Relaxed structures from a DFT study of P on C's site at the Si core of the Frank partial of vacancy type in SiC (P63mc)

They can include metastable forms and reference structures, such as a clean host or a free molecule. Learned potentials proposed many of the starting structures, and made any amorphous part.

The defect in the dipole's cell (C359PSi360, charge +1), relaxed in r2SCAN:
720
Lattice="15.9459 -19.0004 0.0069 16.0182 19.0004 0.1043 0 0 12.3107" pbc="T T T"
Si 19.47 -8.437 0.049
C 21.249 -8.999 0.052
C 14.196 -6.488 0.05
C 19.48 -6.549 0.072
Si 15.982 -5.932 0.069
Si 21.234 -5.869 0.075
C 16.031 -4.061 0.106
C 21.254 -4.002 0.095
C 10.71 -3.706 0.068
Si 17.795 -3.442 0.111
Si 12.55 -3.337 0.105
C 8.987 2.862 0.12
C 10.683 5.601 0.117
Si 7.113 5.744 0.067
C 21.284 5.847 0.112
C 16.012 5.933 0.123
Si 12.447 6.369 0.123
Si 17.775 6.559 0.126
C 7.122 7.651 0.065
C 12.446 8.249 0.108
C 17.772 8.463 0.137
Si 10.64 8.679 0.092
Si 21.366 8.961 0.103
Si 15.984 9.086 0.1
C 10.655 10.561 0.066
C 17.874 -1.569 0.152
C 12.692 -1.512 0.189
Si 10.982 -0.871 0.237
Si 16.134 -0.942 0.164
Si 21.362 -0.921 0.152
C 16.126 0.924 0.197
Si 14.39 1.545 0.21
Si 19.546 1.534 0.23
C 14.295 3.408 0.164
C 19.504 3.402 0.17
Si 10.729 3.741 0.156
Si 16.033 4.049 0.155
Si 21.257 3.982 0.152
C 11.044 0.917 0.296
C 21.283 0.909 0.307
Si 9.223 1.023 0.399
Si 6.354 0.236 1.223
C 4.491 -0.351 1.344
C 25.258 0.46 1.345
C 8 -3.311 1.405
C 2.626 -2.891 1.444
Si 4.457 -2.296 1.417
Si 0.786 0.329 1.423
C 16.78 -16.75 1.468
C 18.615 -14.2 1.519
C 13.234 -14.037 1.499
Si 15.032 -13.487 1.512
Si 20.403 -13.518 1.547
C 15.043 -11.569 1.542
C 9.742 -11.098 1.52
Si 13.29 -10.821 1.535
C 7.952 -8.383 1.502
Si 11.517 -8.145 1.538
C 6.169 -5.665 1.477
Si 7.975 -5.216 1.462
Si 24.229 -1.106 1.539
C 30.89 -0.303 1.536
Si 27.185 0.533 1.478
C 6.347 2.286 1.479
Si 2.662 2.88 1.468
C 20.397 -11.59 1.574
Si 18.605 -10.997 1.561
C 18.596 -9.098 1.581
C 13.267 -8.93 1.554
C 23.92 -8.75 1.601
Si 16.829 -8.458 1.577
Si 22.113 -8.308 1.596
C 16.843 -6.569 1.604
C 22.116 -6.44 1.611
C 11.52 -6.263 1.556
Si 18.609 -5.94 1.614
Si 13.341 -5.832 1.592
Si 23.862 -5.713 1.601
C 18.647 -4.067 1.643
C 13.399 -3.983 1.639
C 23.844 -3.893 1.598
Si 20.397 -3.409 1.643
Si 9.82 -3.008 1.61
Si 25.496 -2.978 1.593
C 29.107 -2.931 1.566
C 27.367 2.521 1.561
Si 29.188 3.028 1.574
Si 8.035 3.306 1.633
Si 23.885 3.798 1.578
C 8.025 5.216 1.619
C 23.939 5.645 1.59
Si 25.762 6.004 1.601
Si 9.77 6.093 1.648
Si 20.423 6.506 1.648
C 9.787 7.977 1.632
Si 7.972 8.371 1.607
C 15.119 8.423 1.635
C 20.427 8.393 1.627
Si 24.015 8.726 1.614
Si 13.319 8.941 1.634
C 13.315 10.841 1.607
C 18.647 10.985 1.61
Si 11.503 11.298 1.602
Si 22.215 11.427 1.606
Si 16.858 11.642 1.607
C 11.493 13.213 1.588
C 16.842 13.562 1.582
Si 13.212 14.092 1.581
Si 18.638 14.192 1.58
Si 14.968 16.76 1.554
Si 15.183 -3.421 1.651
C 15.278 -1.556 1.7
C 20.492 -1.548 1.685
Si 13.551 -0.918 1.726
Si 18.732 -0.945 1.696
Si 16.961 1.556 1.734
C 11.68 3.32 1.706
C 16.899 3.436 1.697
C 22.1 3.356 1.693
Si 13.409 3.986 1.698
Si 18.647 4.045 1.696
C 13.371 5.839 1.663
C 18.648 5.926 1.662
Si 15.122 6.535 1.661
Si 18.665 9.084 1.658
C 9.951 -1.178 1.805
C 13.57 0.925 1.758
C 18.697 0.92 1.755
Si 11.829 1.505 1.809
Si 22.173 1.509 1.886
C 8.765 -0.067 2.046
C 7.282 -0.555 2.61
Si 24.481 1.274 2.832
Si 7.183 -2.503 2.899
Si 3.564 0.311 2.916
C 14.04 -16.69 3.003
Si 15.872 -16.095 3.012
C 15.912 -14.171 3.046
Si 12.386 -13.296 3.043
Si 8.856 -7.843 3.039
C 8.835 -5.944 3.018
Si 5.317 -4.935 3.006
C 5.347 -2.995 2.966
C 1.715 -0.318 2.953
C 28.058 -0.269 3.039
C 3.584 2.24 2.998
Si 5.401 2.909 3.026
Si 17.711 -13.555 3.061
C 17.716 -11.637 3.093
C 12.389 -11.383 3.07
Si 15.942 -10.969 3.087
Si 21.258 -10.887 3.121
Si 10.649 -10.567 3.06
C 15.935 -9.074 3.109
C 21.249 -8.999 3.129
C 10.604 -8.675 3.07
Si 14.179 -8.366 3.101
Si 19.47 -8.436 3.126
Si 24.792 -8.043 3.14
C 14.196 -6.488 3.128
C 19.479 -6.549 3.15
C 24.798 -6.172 3.138
Si 15.982 -5.932 3.146
Si 10.665 -5.568 3.095
Si 26.517 -5.269 3.134
C 10.711 -3.705 3.145
Si 22.991 -3.319 3.136
C 26.493 -3.339 3.128
Si 28.155 -2.331 3.099
C 23.156 -1.422 3.11
Si 29.958 0.359 3.071
C 24.703 3.092 3.094
Si 26.548 3.325 3.111
C 5.379 4.871 3.079
C 26.606 5.247 3.135
Si 7.112 5.744 3.144
Si 23.083 6.329 3.139
C 7.12 7.651 3.142
C 23.088 8.205 3.145
C 10.659 10.56 3.142
C 21.311 10.854 3.143
C 15.973 10.983 3.146
Si 14.169 11.555 3.142
Si 19.547 11.602 3.14
C 14.145 13.496 3.122
C 19.531 13.518 3.119
Si 15.925 14.195 3.117
C 15.901 16.122 3.095
Si 17.724 16.761 3.083
Si 21.233 -5.869 3.153
C 16.031 -4.062 3.183
C 21.253 -4.002 3.173
Si 17.795 -3.443 3.189
Si 12.551 -3.336 3.182
C 17.873 -1.57 3.229
Si 16.134 -0.94 3.24
Si 21.36 -0.919 3.23
C 8.988 2.863 3.198
C 14.296 3.409 3.242
C 19.498 3.416 3.235
Si 10.732 3.742 3.233
Si 21.255 3.985 3.226
Si 16.033 4.052 3.232
C 10.686 5.602 3.195
C 21.283 5.848 3.185
C 16.012 5.93 3.202
Si 12.453 6.371 3.198
Si 17.773 6.566 3.194
C 12.463 8.251 3.175
C 17.766 8.462 3.168
Si 10.651 8.678 3.164
Si 21.339 8.962 3.156
Si 15.987 9.081 3.169
C 12.693 -1.511 3.266
Si 10.982 -0.87 3.314
C 16.127 0.928 3.273
Si 14.391 1.547 3.287
Si 19.543 1.542 3.302
C 11.044 0.918 3.373
C 21.279 0.912 3.384
Si 9.224 1.023 3.476
Si 6.354 0.236 4.3
C 4.491 -0.352 4.421
C 25.259 0.459 4.423
C 16.78 -16.75 4.546
Si 7.975 -5.216 4.538
C 8 -3.311 4.483
C 2.626 -2.891 4.519
Si 4.457 -2.296 4.494
Si 0.786 0.329 4.501
Si 2.662 2.88 4.546
C 18.615 -14.2 4.597
C 13.234 -14.037 4.577
Si 15.032 -13.487 4.59
Si 20.403 -13.518 4.625
C 15.043 -11.569 4.62
C 9.741 -11.098 4.593
Si 18.605 -10.997 4.639
Si 13.29 -10.821 4.614
C 13.266 -8.93 4.632
C 7.952 -8.383 4.577
Si 11.517 -8.145 4.616
C 11.52 -6.263 4.634
C 6.168 -5.665 4.552
C 29.107 -2.931 4.643
Si 24.229 -1.106 4.616
C 30.89 -0.303 4.613
Si 27.186 0.532 4.555
C 6.347 2.286 4.556
C 27.367 2.521 4.639
Si 18.638 14.192 4.648
Si 14.968 16.76 4.63
C 20.397 -11.59 4.652
C 18.596 -9.098 4.659
C 23.919 -8.75 4.677
Si 16.829 -8.458 4.655
Si 22.113 -8.308 4.673
C 16.843 -6.569 4.682
C 22.116 -6.44 4.688
Si 18.609 -5.94 4.692
Si 13.341 -5.832 4.669
Si 23.862 -5.713 4.677
C 18.647 -4.067 4.721
C 13.399 -3.983 4.716
C 23.844 -3.893 4.675
Si 15.183 -3.421 4.728
Si 20.397 -3.409 4.72
Si 9.82 -3.008 4.687
Si 25.496 -2.978 4.668
Si 29.188 3.028 4.652
Si 8.035 3.305 4.71
Si 23.885 3.798 4.653
C 8.025 5.216 4.696
C 23.939 5.645 4.664
C 13.371 5.84 4.742
C 18.648 5.926 4.735
Si 25.761 6.004 4.677
Si 9.77 6.093 4.724
Si 15.122 6.535 4.735
Si 20.423 6.506 4.718
C 9.787 7.977 4.703
Si 7.972 8.371 4.681
C 15.119 8.423 4.712
C 20.427 8.393 4.694
Si 24.015 8.726 4.68
Si 13.32 8.941 4.706
Si 18.665 9.084 4.67
C 13.315 10.841 4.685
C 18.647 10.985 4.678
Si 11.503 11.298 4.678
Si 22.215 11.427 4.675
Si 16.858 11.643 4.677
C 11.493 13.213 4.666
C 16.842 13.562 4.66
Si 13.212 14.092 4.657
C 15.278 -1.556 4.776
C 20.492 -1.548 4.762
Si 13.551 -0.918 4.803
Si 18.732 -0.946 4.772
C 13.57 0.925 4.835
C 18.697 0.919 4.828
Si 16.961 1.556 4.811
C 11.68 3.32 4.784
C 16.899 3.437 4.775
C 22.1 3.355 4.767
Si 13.409 3.986 4.775
Si 18.647 4.045 4.766
C 9.951 -1.178 4.882
Si 11.829 1.505 4.886
Si 22.173 1.508 4.961
C 8.766 -0.067 5.122
C 7.283 -0.554 5.687
Si 24.481 1.274 5.909
C 5.349 -2.992 6.044
Si 7.184 -2.501 5.977
C 1.716 -0.32 6.03
Si 3.564 0.311 5.994
C 14.04 -16.69 6.081
Si 15.872 -16.095 6.09
C 15.912 -14.171 6.124
Si 17.711 -13.555 6.139
Si 12.385 -13.296 6.121
C 12.386 -11.383 6.148
Si 10.644 -10.567 6.137
C 10.602 -8.676 6.148
Si 8.853 -7.844 6.117
C 8.833 -5.946 6.096
Si 5.321 -4.929 6.082
C 28.058 -0.268 6.116
Si 29.959 0.359 6.149
C 3.584 2.24 6.076
Si 5.402 2.909 6.104
C 17.716 -11.637 6.171
Si 15.942 -10.969 6.165
Si 21.259 -10.887 6.199
C 15.935 -9.074 6.186
C 21.249 -8.999 6.207
Si 14.179 -8.366 6.179
Si 19.47 -8.437 6.204
Si 24.79 -8.042 6.217
C 14.196 -6.488 6.206
C 19.48 -6.549 6.227
C 24.796 -6.171 6.215
Si 15.982 -5.932 6.224
Si 21.234 -5.869 6.23
Si 10.663 -5.569 6.173
Si 26.515 -5.267 6.21
C 10.71 -3.706 6.223
Si 22.992 -3.32 6.213
C 26.492 -3.337 6.204
Si 28.154 -2.328 6.175
C 23.158 -1.424 6.188
C 24.701 3.092 6.172
Si 26.547 3.325 6.188
C 5.38 4.871 6.157
C 26.604 5.248 6.213
Si 7.113 5.744 6.221
Si 23.085 6.327 6.213
C 7.122 7.651 6.219
C 12.446 8.249 6.241
C 23.101 8.203 6.214
C 17.772 8.464 6.2
Si 10.64 8.679 6.237
Si 21.367 8.961 6.207
Si 15.984 9.087 6.238
C 10.655 10.561 6.219
C 21.313 10.855 6.214
C 15.971 10.985 6.222
Si 14.164 11.559 6.218
Si 19.558 11.632 6.192
C 14.144 13.498 6.2
C 19.535 13.533 6.188
Si 15.924 14.198 6.192
C 15.901 16.122 6.172
Si 17.725 16.759 6.16
C 16.031 -4.061 6.261
C 21.254 -4.002 6.25
Si 17.795 -3.443 6.266
Si 12.55 -3.337 6.259
C 17.874 -1.569 6.307
C 12.692 -1.512 6.342
Si 16.134 -0.942 6.317
Si 21.362 -0.921 6.307
C 16.126 0.924 6.348
C 8.987 2.862 6.275
C 14.295 3.408 6.32
C 19.504 3.401 6.3
Si 10.729 3.741 6.309
Si 16.033 4.05 6.31
Si 21.257 3.981 6.299
C 10.683 5.601 6.271
C 21.284 5.846 6.258
C 16.012 5.934 6.282
Si 12.447 6.369 6.273
Si 17.775 6.56 6.263
Si 10.982 -0.871 6.391
C 11.044 0.917 6.45
Si 14.39 1.545 6.364
Si 19.546 1.533 6.374
C 21.283 0.909 6.461
Si 9.223 1.023 6.553
Si 6.354 0.236 7.378
C 4.491 -0.352 7.499
C 25.258 0.46 7.5
C 16.781 -16.75 7.623
C 6.165 -5.667 7.63
Si 7.973 -5.217 7.617
C 7.999 -3.312 7.561
C 2.627 -2.894 7.598
Si 4.458 -2.297 7.572
Si 0.787 0.329 7.579
Si 27.185 0.533 7.633
C 6.347 2.286 7.634
Si 2.662 2.88 7.623
Si 18.784 9.173 7.572
C 18.615 -14.2 7.674
C 13.233 -14.037 7.655
Si 15.032 -13.487 7.667
Si 20.403 -13.518 7.702
C 15.042 -11.569 7.698
C 20.398 -11.589 7.729
C 9.736 -11.097 7.673
Si 18.605 -10.997 7.717
Si 13.288 -10.821 7.691
C 18.596 -9.098 7.736
C 13.266 -8.929 7.71
Si 16.829 -8.458 7.732
C 7.947 -8.384 7.655
Si 11.516 -8.145 7.694
C 11.52 -6.264 7.712
Si 13.34 -5.832 7.747
Si 25.496 -2.977 7.746
C 29.105 -2.926 7.719
Si 24.229 -1.106 7.694
C 30.89 -0.303 7.691
C 27.366 2.521 7.717
Si 29.188 3.028 7.729
Si 23.882 3.799 7.732
C 23.936 5.647 7.744
C 20.465 8.391 7.748
C 18.659 11.028 7.735
Si 16.85 11.653 7.747
C 11.489 13.217 7.743
C 16.839 13.565 7.737
Si 13.206 14.102 7.731
Si 18.639 14.188 7.729
Si 14.968 16.762 7.708
C 23.919 -8.75 7.755
Si 22.113 -8.308 7.751
C 16.844 -6.569 7.76
C 22.115 -6.44 7.766
Si 18.609 -5.94 7.77
Si 23.861 -5.713 7.755
C 18.647 -4.067 7.799
C 13.398 -3.983 7.794
C 23.844 -3.893 7.753
Si 15.183 -3.422 7.806
Si 20.397 -3.409 7.798
Si 9.819 -3.009 7.765
C 20.493 -1.548 7.84
Si 18.733 -0.946 7.85
Si 8.035 3.305 7.787
C 22.096 3.358 7.846
Si 18.655 4.007 7.829
C 8.025 5.215 7.773
C 13.364 5.836 7.819
C 18.659 5.882 7.79
Si 25.759 6.004 7.756
Si 9.769 6.093 7.802
Si 15.111 6.525 7.813
Si 20.428 6.497 7.791
C 9.788 7.977 7.782
Si 7.973 8.371 7.76
C 15.074 8.422 7.768
Si 24.006 8.726 7.762
Si 13.28 8.943 7.769
C 13.306 10.847 7.762
Si 11.494 11.303 7.754
Si 22.211 11.425 7.754
C 15.278 -1.557 7.854
Si 13.551 -0.921 7.879
C 13.568 0.921 7.911
C 18.699 0.92 7.906
Si 16.959 1.545 7.887
C 11.675 3.318 7.861
C 16.897 3.424 7.851
Si 13.403 3.981 7.852
C 9.951 -1.179 7.96
Si 11.828 1.502 7.964
Si 22.172 1.509 8.039
C 8.765 -0.068 8.2
C 7.282 -0.555 8.765
Si 24.48 1.274 8.986
C 5.346 -2.996 9.122
Si 7.183 -2.503 9.055
C 1.716 -0.32 9.108
Si 3.564 0.31 9.072
C 14.04 -16.69 9.159
Si 15.872 -16.095 9.168
C 15.912 -14.171 9.201
Si 17.711 -13.555 9.217
Si 12.384 -13.296 9.198
C 17.716 -11.637 9.248
C 12.386 -11.383 9.225
Si 15.942 -10.969 9.242
Si 10.643 -10.567 9.215
C 10.601 -8.676 9.226
Si 8.851 -7.845 9.195
C 8.832 -5.946 9.173
Si 5.317 -4.936 9.162
C 28.058 -0.268 9.194
Si 29.959 0.36 9.227
C 3.584 2.24 9.154
Si 5.402 2.909 9.181
C 24.7 3.093 9.25
C 5.38 4.871 9.235
Si 17.726 16.759 9.239
Si 21.259 -10.887 9.277
C 15.935 -9.074 9.264
C 21.249 -8.999 9.285
Si 14.179 -8.366 9.256
Si 19.47 -8.436 9.282
Si 24.789 -8.042 9.296
C 14.196 -6.488 9.283
C 19.48 -6.549 9.305
C 24.796 -6.171 9.294
Si 15.982 -5.932 9.302
Si 21.234 -5.869 9.308
Si 10.663 -5.569 9.25
Si 26.514 -5.265 9.289
C 16.031 -4.061 9.339
C 21.254 -4.002 9.328
C 10.71 -3.706 9.301
Si 17.795 -3.443 9.344
Si 12.55 -3.337 9.338
Si 22.992 -3.32 9.291
C 26.492 -3.336 9.283
Si 28.154 -2.327 9.255
C 23.157 -1.423 9.265
Si 26.546 3.325 9.266
C 26.603 5.248 9.29
C 10.683 5.601 9.35
Si 7.113 5.744 9.299
C 21.278 5.854 9.34
Si 23.082 6.33 9.294
C 7.122 7.651 9.297
C 23.083 8.206 9.301
C 12.453 8.251 9.33
P 17.766 8.471 9.322
Si 10.642 8.679 9.32
Si 21.339 8.965 9.311
Si 15.741 9.174 9.325
C 10.655 10.562 9.298
C 21.307 10.852 9.298
C 15.938 11.033 9.302
Si 14.134 11.595 9.297
Si 19.554 11.606 9.296
C 14.132 13.518 9.277
C 19.529 13.518 9.274
Si 15.922 14.201 9.272
C 15.9 16.124 9.25
C 17.875 -1.569 9.385
C 12.692 -1.512 9.421
Si 16.133 -0.944 9.396
Si 21.361 -0.92 9.385
C 16.125 0.923 9.428
Si 14.383 1.533 9.443
C 8.987 2.862 9.353
C 14.279 3.39 9.398
C 19.498 3.407 9.391
Si 10.729 3.74 9.388
Si 16.012 4.008 9.388
Si 21.254 3.984 9.381
C 15.981 5.88 9.358
Si 17.773 6.314 9.354
Si 12.446 6.37 9.353
Si 10.982 -0.871 9.47
C 11.044 0.917 9.528
C 21.282 0.91 9.539
Si 19.545 1.535 9.457
Si 9.223 1.022 9.631
Si 6.354 0.236 10.456
C 7.999 -3.312 10.639
Si 4.458 -2.297 10.65
C 4.491 -0.352 10.577
C 25.258 0.46 10.578
C 16.781 -16.751 10.701
C 13.233 -14.037 10.732
Si 15.032 -13.487 10.745
C 7.947 -8.384 10.734
C 6.165 -5.667 10.709
Si 7.973 -5.217 10.694
C 2.627 -2.894 10.676
Si 0.786 0.329 10.656
Si 27.185 0.533 10.711
C 6.347 2.286 10.712
Si 2.662 2.88 10.701
C 18.615 -14.2 10.752
Si 20.403 -13.518 10.78
C 15.042 -11.569 10.775
C 20.398 -11.589 10.807
C 9.736 -11.097 10.75
Si 18.605 -10.997 10.794
Si 13.288 -10.821 10.768
C 18.596 -9.098 10.814
C 13.266 -8.929 10.787
C 23.92 -8.75 10.834
Si 16.829 -8.458 10.81
Si 22.113 -8.308 10.829
Si 11.516 -8.145 10.771
C 16.844 -6.569 10.837
C 22.116 -6.44 10.844
C 11.52 -6.264 10.789
Si 18.609 -5.94 10.847
Si 13.34 -5.832 10.825
Si 23.862 -5.713 10.834
C 23.844 -3.893 10.831
Si 9.819 -3.009 10.843
Si 25.496 -2.977 10.825
C 29.105 -2.926 10.8
Si 24.229 -1.105 10.772
C 30.89 -0.303 10.769
C 27.366 2.522 10.794
Si 29.188 3.028 10.807
Si 23.882 3.799 10.81
C 23.936 5.647 10.821
Si 25.759 6.004 10.834
Si 7.973 8.371 10.839
Si 24.006 8.726 10.842
C 13.306 10.846 10.841
Si 11.494 11.303 10.837
Si 22.211 11.425 10.837
Si 16.85 11.652 10.847
C 11.489 13.217 10.822
C 16.84 13.565 10.816
Si 13.206 14.102 10.817
Si 18.64 14.188 10.81
Si 14.968 16.762 10.787
C 18.647 -4.067 10.876
C 13.398 -3.983 10.872
Si 15.183 -3.422 10.884
Si 20.397 -3.409 10.876
C 15.278 -1.557 10.933
C 20.493 -1.548 10.918
Si 18.733 -0.946 10.929
Si 8.035 3.305 10.866
C 11.675 3.317 10.94
C 16.897 3.424 10.932
C 22.096 3.358 10.924
Si 13.403 3.981 10.932
Si 18.655 4.007 10.943
C 8.025 5.215 10.851
C 13.364 5.836 10.897
C 18.66 5.882 10.919
Si 9.769 6.093 10.881
Si 15.111 6.524 10.895
Si 20.428 6.497 10.886
C 9.788 7.977 10.863
C 15.074 8.422 10.89
C 20.464 8.391 10.882
Si 13.28 8.942 10.882
C 18.659 11.026 10.864
C 9.951 -1.179 11.038
Si 13.55 -0.921 10.96
C 13.567 0.921 10.994
C 18.699 0.92 10.988
Si 11.827 1.502 11.043
Si 16.959 1.546 10.969
Si 22.172 1.509 11.117
Si 18.783 9.171 11.065
C 8.766 -0.067 11.278
C 7.283 -0.554 11.843
Si 7.184 -2.501 12.132
Si 3.564 0.311 12.149
Si 24.481 1.274 12.064
C 14.04 -16.69 12.236
Si 15.872 -16.095 12.245
Si 5.321 -4.929 12.242
C 5.349 -2.992 12.2
C 1.716 -0.32 12.185
C 3.584 2.24 12.231
C 15.912 -14.171 12.279
Si 17.711 -13.555 12.294
Si 12.385 -13.296 12.276
C 17.716 -11.637 12.326
C 12.386 -11.383 12.302
Si 15.942 -10.969 12.319
Si 10.644 -10.567 12.292
C 15.935 -9.074 12.341
C 10.602 -8.676 12.303
Si 14.179 -8.366 12.333
Si 8.853 -7.844 12.273
C 8.833 -5.946 12.251
Si 10.663 -5.569 12.328
Si 28.154 -2.328 12.334
C 23.157 -1.424 12.343
C 28.058 -0.268 12.272
Si 29.958 0.359 12.305
Si 5.401 2.909 12.259
C 24.701 3.093 12.327
Si 26.547 3.326 12.344
C 5.38 4.871 12.312
C 15.901 16.122 12.328
Si 17.725 16.759 12.317
Si 21.259 -10.887 12.354
Si 24.79 -8.042 12.375
C 24.796 -6.171 12.372
Si 26.515 -5.267 12.369
Si 22.992 -3.32 12.369
C 26.492 -3.337 12.362
C 26.604 5.248 12.368
Si 23.086 6.327 12.376
C 23.101 8.204 12.387
C 21.313 10.856 12.382
C 15.972 10.985 12.381
Si 14.164 11.559 12.377
Si 19.558 11.632 12.399
C 14.144 13.498 12.354
C 19.535 13.534 12.36
Si 15.924 14.197 12.352
